Calculated properties

PET-MAD-S 1.6+D3(BJ) (machine-learned potential) gives tetragonal Cs2FI (P4/mbm) a Voigt–Reuss–Hill shear modulus of 6.77 GPa, a Hill-averaged Young's modulus of 17.34 GPa, a C11 of 20.44 GPa, a C12 of 8.63 GPa, a C13 of 6.63 GPa and a C33 of 36.04 GPa.